crystal, symmetry, theory, remark, ΔH_mix relative to PdSe2 (P-3m1) and PdS2 (P-3m1) [meV atom⁻¹]
PdSeS, "P3m1, No. 156", rMS-RPBEl, doubtful: it includes the strain energy of another functional's geometry, 10.15